Computed values

Task: estimate the RPBE result for TaWMoAs2P in Cm (remark: doubtful: it includes the strain energy of another functional's geometry).
Answer: energy of mixing from TaWMoP3 and TaWMoAs3 in the Amm2 structure 19.85 meV/atom

Task: estimate the r2SCAN result for TaWMoAsP2 in #8 (remark: doubtful: it includes the strain energy of another functional's geometry).
Answer: energy of mixing from TaWMoP3 and TaWMoAs3 in the Amm2 structure 17.69 meV/atom